| crystal | case | theory | nearest Ru neighbour distance from the Hf solute [angstrom] | Bader charge on the Hf solute atom [e] | Voronoi volume of the Hf solute [Å3] |
|---|---|---|---|---|---|
| Hf at the [1-210](10-12) STGB in hcp Ru (tilt axis [1-210], boundary plane (10-12)) | most favorable segregation site, 1 solute per 0.69 nm² | DFT (r2SCAN) | 2.63 | 1.66 | 15.7 |